Simulation summary

Task: estimate the SevenNet-0 (machine-learned potential) result for Nb4CN3 (P-3m1) (+1% uniaxial strain along [0001]).
Answer: volume 11 Å³/atom

Task: estimate the DFT (LDA) result for Sn4C3Ge (P3m1) (-2.4% biaxial strain in the (11-20) plane).
Answer: volume 17 Å³/atom